Pt$_{9}$AuSn$_{2}$ [P4/mmm, no. 123], ε$_{biax}$ = +1% in the (001) plane / HSEsol / DOS within ~0.4 eV of E$_{F}$ 0.612 states/eV per atom / ⟨σ$_{∥}$⟩ (tension positive) 1.490 GPa
CsHI$_{2}$ [I4/mcm, no. 140] / RS-DDH / calculated smallest direct gap 5.981 eV
ScGe$_{3}$S$_{6}$H$_{3}$ [R3m, no. 160] / HSEsol / calculated smallest direct gap 2.064 eV
SnBiSe$_{3}$ [R$\bar{3}$, no. 148], ε$_{biax}$ = +0.8% in the (0001) plane / HSE06+D3 / calculated energy band gap 0.58 eV
La$_{2}$Cu$_{2}$CSi$_{2}$ [C2/m, no. 12] / DFT (PBEsol) / volume 17.5 Å³ per atom
CsInBiH [P3m1] / hybrid DFT (HSE06) / calculated energy band gap 0.48 eV
brownmillerite Sr$_{2}$Fe$_{2}$O$_{5}$ [Pbcm, no. 57], uniaxially strained by +1.6% along [010] / DFT (r2SCAN) / longest O bond length in the first coordination shell 1.979 angstrom / mean lateral strain ε$_{lat}$ -0.353 %
MoSn$_{2}$S$_{2}$Se$_{4}$ [C2/m, no. 12] / r2SCAN+rVV10 / Mo-site bond length averaged over the 6 nearest neighbours 2.600 angstrom